Crystal	Symmetry	System	Functional	Remark	Result
Fe₂TlS₂	No. 139	-	HSE12	-	density of electronic states g(E) within roughly 0.4 eV on either side of the Fermi level 0.210 states/eV per atom
Sn₂AsTe	No. 160	P atom occupying an As lattice site (P_As), on 1 of 7 sublattice sites	r2SCAN meta-GGA	-	density of electronic states g(E) within roughly 0.4 eV on either side of the Fermi level 0.428 states/eV per atom
Ni7Sn8	P2/m	-	DFT-LDA	-	density of electronic states g(E) within roughly 0.4 eV on either side of the Fermi level 0.425 states/eV per atom
Ti₄MnAu₃	No. 123	Zr atom occupying a Ti lattice site (Zr_Ti) (13-fold site), dopant: Zr, 12.5%	DFT (PBEsol)	-	density of electronic states g(E) within roughly 0.4 eV on either side of the Fermi level 0.983 states/eV per atom; spin polarization ratio near the Fermi energy 0.83 %; largest atomic spin magnetic moment 0.462 Bohr magnetons
MgInVO₄	No. 74	-	DFT (PBEsol)	-	density of electronic states g(E) within roughly 0.4 eV on either side of the Fermi level 0.389 states/eV per atom; spin polarization ratio near the Fermi energy 99.24 %; largest atomic spin magnetic moment 1.806 Bohr magnetons
TiNb₃	No. 225	-	r2SCAN meta-GGA	-	density of electronic states g(E) within roughly 0.4 eV on either side of the Fermi level 1.594 states/eV per atom
SrPtNiGa₂	No. 129	neutral Ga monovacancy (V_Ga) (4-fold site), supercell size: 30 atoms	HSE06 hybrid DFT	-	density of electronic states g(E) within roughly 0.4 eV on either side of the Fermi level 0.392 states/eV per atom
Y2HfN3	P-3m1	Zr substituting for Hf, 1 in 4	r2SCAN meta-GGA	-	density of electronic states g(E) within roughly 0.4 eV on either side of the Fermi level 0.183 states/eV per atom
TiNi₁₂	No. 139	-	DFT (PBEsol)	-	density of electronic states g(E) within roughly 0.4 eV on either side of the Fermi level 1.598 states/eV per atom; spin polarization ratio near the Fermi energy -38.87 %; largest atomic spin magnetic moment 0.478 Bohr magnetons
Sn₅Ge₃Si₄	No. 6	In atom occupying a Sn lattice site (In_Sn) (site 5 of 5), on 1 of 10 sublattice sites	HISS	-	density of electronic states g(E) within roughly 0.4 eV on either side of the Fermi level 0.083 states/eV per atom
Ru3Pt5Al8	Pm-3m	-	v2-sregTM	doubtful	density of electronic states g(E) within roughly 0.4 eV on either side of the Fermi level 0.427 states/eV per atom
SrMg11Ni	P-1	neutral Ni interstitial, 26-atom cell	HSE06 hybrid DFT	-	density of electronic states g(E) within roughly 0.4 eV on either side of the Fermi level 0.401 states/eV per atom
RuCo₂Cu	No. 123	neutral Co monovacancy (V_Co), supercell size: 32 atoms	DFT (PBEsol)	-	density of electronic states g(E) within roughly 0.4 eV on either side of the Fermi level 1.208 states/eV per atom; spin polarization ratio near the Fermi energy -27.33 %; total magnetic moment per cell 34.76 Bohr magnetons; largest atomic spin magnetic moment 1.724 Bohr magnetons
Mg₄BC	No. 156	-	rev-vdW-DF2	-	density of electronic states g(E) within roughly 0.4 eV on either side of the Fermi level 0.285 states/eV per atom
MnPdNiAu	No. 119	-	r2SCAN+rVV10	doubtful	density of electronic states g(E) within roughly 0.4 eV on either side of the Fermi level 0.729 states/eV per atom; largest atomic spin magnetic moment 4.157 Bohr magnetons
Pt2Si3	P63/mmc	-	r2SCAN+rVV10	-	density of electronic states g(E) within roughly 0.4 eV on either side of the Fermi level 0.259 states/eV per atom
CaRh₆As₄	No. 187	Ge atom occupying an As lattice site (Ge_As) (9-fold site), on 1 of 12 sublattice sites	r2SCAN meta-GGA	-	density of electronic states g(E) within roughly 0.4 eV on either side of the Fermi level 0.447 states/eV per atom
ScAl3Ir2CoNi	Cm	-	HSE06 hybrid DFT	-	density of electronic states g(E) within roughly 0.4 eV on either side of the Fermi level 0.242 states/eV per atom
ScTaFe₄	No. 216	Zr atom occupying a Ta lattice site (Zr_Ta), on 1 of 4 sublattice sites	DFT (PBEsol)	-	density of electronic states g(E) within roughly 0.4 eV on either side of the Fermi level 0.943 states/eV per atom; spin polarization ratio near the Fermi energy -7.82 %; total magnetic moment per cell 23 Bohr magnetons; largest atomic spin magnetic moment 1.706 Bohr magnetons
Hf₆CoGa₂	No. 189	-	WC	-	density of electronic states g(E) within roughly 0.4 eV on either side of the Fermi level 1.011 states/eV per atom
CuAl2-type Ta₂Ni	No. 140	Bi atom occupying a Ta lattice site (Bi_Ta), on 1 of 16 sublattice sites	r2SCAN meta-GGA	-	density of electronic states g(E) within roughly 0.4 eV on either side of the Fermi level 0.813 states/eV per atom
Zr3PdNiCuAl3	P-6	-	rVV10	-	density of electronic states g(E) within roughly 0.4 eV on either side of the Fermi level 0.659 states/eV per atom
PdNi₅Se₈	No. 119	neutral Se antisite on the Ni site (Se_Ni) (6-fold site), supercell size: 28 atoms	DFT (PBEsol)	-	density of electronic states g(E) within roughly 0.4 eV on either side of the Fermi level 0.605 states/eV per atom
UCu₂As₂	No. 164	neutral Cu monovacancy (V_Cu), supercell size: 30 atoms	r2SCAN meta-GGA	-	density of electronic states g(E) within roughly 0.4 eV on either side of the Fermi level 0.640 states/eV per atom; spin polarization ratio near the Fermi energy 62.47 %; total magnetic moment per cell 11.21 Bohr magnetons; largest atomic spin magnetic moment 2.052 Bohr magnetons